amorphous SiBCN with 8% H (modelled as Si28B24N54C8H10), one Ne atom, at one cell's bottleneck, in a ring of 6 Si, 3 B, 2 C and 7 N atoms, centred 1.53 Å from the nearest atom of the undisturbed glass, closest contact Ne to H 1.89 Å
functional: r²SCAN on r²SCAN+rVV10 geometries
remark: not checked against measurements; the glass is a bond-switching model
energy barrier for permeation from the gas phase to the highest saddle point on the most favourable path through the glass: 0.51 eV
migration energy E_m (deepest site to the peak of the lowest-barrier path across the glass): 0.57 eV

wurtzite AlN alloyed with La at 8.33% of cation sites, where La-containing and La-free basal cation planes alternate, variable-cell relaxation to zero stress, Al44La4N48 supercell
functional: r2SCAN meta-GGA
static relative permittivity ε_r normal to c at constant strain: 9.55
low-frequency dielectric constant for E ∥ c, clamped cell: 10.57

nitrogen substituting for oxygen in amorphous InGaZnO4 generated with a cooling rate of 270 K/ps, in place of O that was bonded to Ga at 1.87 and 1.92 Å, In at 2.18 Å and Zn at 2.22 Å, Fermi energy at the conduction band edge, with respect to ½N2 and ½O2
functional: r2SCAN meta-GGA
remark: a learned potential made the glass; not checked against measurements, and a related check on crystals missed; a single hole may be bound too weakly; one site in one model; may include the glass's own relaxation
charged-state formation energy (q = 0): 4.72 eV

H transfer from NH3* to Me-amd* to form HMe-amd* and NH2* on Ni(111), HMe-amd: N,N'-dimethylacetamidine, Me-amd: N,N'-dimethylacetamidinate
functional: rev-vdW-DF2
remark: this method missed its lab check
ΔE‡ from the separately adsorbed reactants: 0.81 eV

NH3* → NH2* + H* on acac-precovered Ru(0001) (1.9 acac/nm²), 1.59 nm² cell, acac: acetylacetonate
functional: rev-vdW-DF2
remark: not checked against measurements
Δ_rE for separately adsorbed species: 0.31 eV

gas-phase abstraction MoH2Cp2 + NH2 → MoHCp2 + NH3
functional: transition-state theory with Eckart tunneling on ωB97M-V//ωB97X-D3(BJ)
remark: not checked against measurements; overstated, as the saddle lies below the reactants
common logarithm of the limiting high-pressure reaction probability per collision at 100 °C: -2.5
common logarithm of the limiting high-pressure reaction probability per collision at 200 °C: -2.6
common logarithm of the limiting high-pressure reaction probability per collision at 300 °C: -2.7
common logarithm of the limiting high-pressure reaction probability per collision at 400 °C: -2.8

diamond cubic Si [Fd-3m], S on Si's site next to interstitial Cl, charge 0, spin 1/2, about Cs symmetry, nucleus: Si with 3 Si at 2.30 to 2.31 Å, with the most spin
functional: DD-PBE0 on HSE06 geometries
Voronoi spin population of the atom: 0.383 electrons

amorphous indium gallium zinc oxide with an atomic ratio of In:Ga:Zn = 1:3:6, O atom (bonded to 1 Ga and 3 Zn at 1.84 to 2.07 Å), defect-free, melt-quenched sample 3
functional: r²SCAN with semicore states
remark: such values missed their lab check; a learned potential made the glass
C_Q(¹⁷O): -1.99 MHz

gaseous SiCl3(Me-amd), name: trichloro(N,N'-dimethylacetamidinato)silane
functional: ωB97M-V//ωB97X-D3(BJ)
remark: not checked against measurements
vertical ionization energy: 8.91 eV
adiabatic ionization energy: 8.48 eV
EA (adiabatic): 0.30 eV
first VDE of the corresponding monoanion: 1.75 eV

hydroxylated (010) surface of β-Ga2O3 with OH densities of 5.8 nm⁻² (terminal) and 5.8 nm⁻² (bridging), surface O atom (bonded to H and Ga, and to Ga of the adsorbate; donating an H bond to O; 0.4 Å below the adsorbate-free surface's top heavy atom; one of 2 alike) beside the adsorbed product of the step (O)2GaEt* + H2O → (O)2Ga(OH)* + C2H6 (earlier: GaEt3 binds at O-H and loses Et as C2H6, then the grafted group loses Et as C2H6 to another O-H), adsorbed at an areal density of 0.73/nm²
functional: PBEsol ΔSCF on r²SCAN+rVV10 geometries
remark: its lab check passed, but had no case like this; the product may have lower forms
BE(O 1s) relative to E_vac of the surface prior to adsorption (single-line experimental calibration): 536.81 eV
E_B(O 1s) − E_B(substrate O 1s): 1.04 eV

gaseous Ti2(C6H12O2)2(dmae)4 (C6H12O2 has SMILES CC(C)([O-])C(C)(C)[O-]), from the crystal with space group P-1, 1 formula unit per primitive cell
functional: rev-vdW-DF2
dipole moment: 0.00 D
mean Ti–O bond distance: 1.952 Å
mean Ti–N bond distance: 2.331 Å
mean bridged Ti-Ti distance: 3.340 Å

orthorhombic dicobalt silicide
functional: rev-vdW-DF2
remark: a lower electronic state may exist
formation enthalpy at 298 K including harmonic vibrational contributions: -0.435 eV atom⁻¹

amorphous In-Ga-Zn oxide (In:Ga:Zn = 2:3:1), Ga atom (bonded to 5 O; 3.05 Å from the defect) at interstitial H (charge +1; as a hydroxyl; nearest metals Ga at 2.4 Å, Ga at 2.7 Å, In at 2.7 Å, Zn at 2.8 Å and Ga at 2.9 Å)
functional: LAK on r²SCAN geometries
remark: such values missed their lab check; a learned potential made the glass
quadrupole interaction constant C_Q of the ⁷¹Ga nucleus: 19.3 MHz

nickel monosilicide [#62], zinc substituting for nickel
functional: PBEsol on r²SCAN geometries
remark: not checked against measurements
solution energy of Zn relative to bulk Zn and bulk Ni: 2.25 eV

isolated Nb⁰–Os⁰ atom pair, lowest-energy electronic solution found
functional: scalar-relativistic r²SCAN
HOMO energy at 1.4 Å: -3.45 eV
HOMO energy at 1.5 Å: -3.52 eV
HOMO energy at 1.6 Å: -3.59 eV
HOMO energy at 1.8 Å: -3.64 eV
HOMO energy at 2 Å: -3.74 eV

CO adsorbed on hydroxylated α-Al2O3(0001), with 15.3 bridging OH per nm², coverage 0.73 per nm², intact
functional: RPBE-D3//r²SCAN+rVV10
remark: not checked against measurements
ΔE_ads (negative means binding): -0.24 eV

Ba3Rh4Ge16 [#139], structure optimized with r2SCAN
functional: r²SCAN + Boltzmann transport with a constant mean free path
remark: this method missed its lab check; the bands' parts of the mean Hall coefficient nearly cancel, so unequal scattering could change even its sign
ordinary low-field Hall coefficient R_H for B ∥ a at 295 K (negative for electrons): 1.22 ×10⁻¹⁰ m³/C
295 K low-field ordinary Hall coefficient (B along c, electrons negative, holes positive): 1.01 ×10⁻¹⁰ m³/C
orientation-averaged normal Hall coefficient at 295 K (low field, negative for n-type conduction): 1.15 ×10⁻¹⁰ m³/C

InGaZnO4 (space group R3m) doped with 3.1×10²¹ cm⁻³ Sn on 25% of the Ga sites, crystal with Ga and Zn in separate layers, periodic array of neutral dopants, at the undoped r2SCAN lattice, site symmetry 3m
functional: r2SCAN meta-GGA
remark: not checked against measurements
mean bond distance between the tin atom and its first neighbours: 2.017 Å
shortest distance from Sn to an atom in its first coordination shell: 1.998 Å
longest bond length around Sn: 2.055 Å
magnitude of the Sn off-centring from the lattice site: 0.03 Å
average first-nearest-neighbor (1NN) distance at the host site prior to substitution: 1.932 Å

180° DW on (100) in o-ZrO2 (Pca21), with the tetragonal pattern reversed and the polar layers in register, at -3% biaxial strain across the polar axis
functional: r²SCAN+rVV10
mean Zr bond length in the bulk-like region of a domain: 2.135 Å
average bond length of Zr at the domain wall: 2.145 Å
Zr mean bond length (moving domain wall, transition state): 2.146 Å

amorphous SiO2 surface bearing 4.1 OH groups per nm², reaction O-H* + (O)2GaEt* → (O)3Ga* + C2H6 (later ligand exchange; following O-H* + GaEt3 → O-GaEt2* + C2H6 and then O-H* + O-GaEt2* → (O)2GaEt* + C2H6; the grafted Ga is bonded to two O of the surface), periodic surface cell, 1.45 nm²
functional: ωB97M-V//r²SCAN+rVV10 with a CCSD(T) cluster correction
remark: not checked against measurements; may be largely strain; one patch of a glass that a learned potential made
ΔE_rxn (separated products): 1.01 eV
E_rxn, adsorbed final state, no desorption: 0.67 eV
desorption energy of the gaseous product: 0.34 eV

isolated W⁰–Pb⁰ atom pair, lowest-energy electronic solution found
functional: scalar-relativistic r²SCAN
energy of the next electron configuration found above the lowest at 0.45 Å separation: 0.44 eV
energy of the next electron configuration found above the lowest at 0.9 Å separation: 0.88 eV
energy of the next electron configuration found above the lowest at 1 Å separation: 0.60 eV
energy of the next electron configuration found above the lowest at 1.1 Å separation: 0.34 eV
energy of the next electron configuration found above the lowest at 1.2 Å separation: 0.04 eV
energy of the next electron configuration found above the lowest at 1.3 Å separation: 0.84 eV

Cu2O(100) slab with 5.6 bridge-bonded OH per nm² (native Cu oxide model), reaction O-H* + MoCl5 → O-MoCl4* + HCl at a full inhibitor layer of ethanol (bound by EtOH + OH* → C2H5O* + H2O; 5.6 per nm²), less one molecule per cell,, simulation cell cross-section 1.43 nm²
functional: HSE06-D3(BJ)//r²SCAN+rVV10
remark: not checked against measurements; an unconfirmed saddle
apparent activation energy relative to the separated reactants: -0.76 eV
activation barrier from the adsorbed state: 1.03 eV
change in transition-state energy on inhibition, inhibited minus uninhibited, most favourable site on each surface: 1.24 eV

gas-phase electron-impact dissociative ionization e + Ga(O)H → GaO⁺ + H + 2e
functional: r²SCAN-D4//ωB97X-D3(BJ)
remark: not checked against measurements
thermochemical threshold at 0 K: 12.90 eV

a-HfO2 with an OH site density of 6.7 sites/nm², methylsilane adsorbed, at a gas pressure of 10 Pa, in a 1.19 nm² simulation cell
functional: transition-state theory on ωB97M-V//r²SCAN+rVV10
remark: not checked against measurements; one patch of a glass that a learned potential made
log10(θ) at adsorption-desorption equilibrium for the intact molecule, 250 °C, reactions ignored: -5.8

gas-phase dissociation MoCl4(OEt) → MoCl4 + OEt
functional: B2GP-PLYP-D3(BJ)//ωB97X-D3(BJ)
remark: not checked against measurements; a structure keeps a stray imaginary mode
BDE(0 K): 2.56 eV

gaseous InH2Et, name: ethyldihydridoindium
functional: ωB97M-V without VV10//ωB97X-D3(BJ)
dipole moment: 0.78 D

I-transfer step from adsorbed AlHI to the Cu(111) surface, AlHI* → AlH* + I*
functional: harmonic transition-state theory on RPBE//rev-vdW-DF2
log10 of the reverse rate constant in s⁻¹ at 300 °C, per site at unit coverages: 11.8

the reaction CH3C(CH)NCHC* → CH3C(CH)N* + CHC* on Si-terminated CoSi2(111)
functional: RPBE//rev-vdW-DF2
transition-state energy relative to the adsorbed reactant: 1.32 eV

isolated B⁰–Rh⁰ atom pair, lowest state found, impact parameter b = 0, vs. E_cm
functional: scalar-relativistic MP2
remark: not checked against measurements
apsis of the collision at 1 eV: 1.236 Å
apsis of the collision at 3 eV: 1.200 Å
apsis of the collision at 10 eV: 1.110 Å
apsis of the collision at 30 eV: 0.972 Å
apsis of the collision at 100 eV: 0.781 Å
apsis of the collision at 300 eV: 0.581 Å

CoCp(CO)2 adsorbed on β-Si3N4(0001) with 6.0 F and 6.0 NH per nm², 0.67 intact molecules per nm²
functional: r²SCAN+rVV10
remark: not checked against measurements
ΔE_ads (negative means binding): -0.66 eV

tetragonal (P42/nmc) HfO2 with Ce on 6.25% of the cation sites, clamped to the polar phase's (001) plane at +2% biaxial strain, in its own lowest orientation, one quasi-random Hf30Ce2O64 cell
functional: r²SCAN+rVV10
remark: not checked against measurements; the tetragonal cell is distorted, and is tetragonal only on average
ε_∞ (mean): 4.66

hydrogen-passivated Si0.5Ge0.5(100)-2×1 surface (one H on each dimer atom), Cl atom (in ClMoO2; bonded to Mo) of the adsorbed product of the step Si-H* + MoO2Cl2 → Si-MoO2Cl* + HCl, adsorbed at an areal density of 0.82/nm²
functional: PBEsol ΔSCF on r²SCAN+rVV10 geometries
remark: not checked against measurements; one random arrangement of the alloy; the product may have lower forms; less sure, as electrons probably drifted into a level that the hole pulls down
ΔBE(Cl 2p3/2) vs. Cl bonded to Mo in MoO2Cl2(g): -2.82 eV